Simulation summary

Q: What does LAK give for La2Ni4Si3Ge [Amm2, orthorhombic] (remark: doubtful: it includes the strain energy of another functional's geometry)?
A: The formation energy per atom is -0.65 eV/atom.

Q: What does MACE-MPA-0 (machine-learned potential) give for Li2NbBiO6 [R3, rhombohedral]?
A: The formation energy per atom is -1.96 eV/atom.